| Formula | Space group | System | Method | Remark | Result |
|---|---|---|---|---|---|
| monoclinic ordered In0.5Ga0.375Sc0.125N | Pm, no. 6 | - | GFN1-xTB (tight binding) | without LO-TO splitting | ω_max(Γ) 563 cm^-1 |
| rhombohedral In3Ga3WO12 | R3, no. 146 | +2% biaxial strain in (0001), no Poisson relaxation | r2SCAN+rVV10 | - | strain energy per atom 7.707 meV per atom; average in-plane normal stress (+ tensile, − compressive) 5.873 GPa |
| orthorhombic In2GaSb3 | Imm2, no. 44 | - | PET-OMat-S (machine-learned potential) | - | cell volume per atom 34 Å^3/atom |
| Pb5C4Ge | P3m1 | - | optB88-vdW | doubtful: it includes the strain energy of another functional's geometry | ΔEf 1.2 eV atom⁻¹ |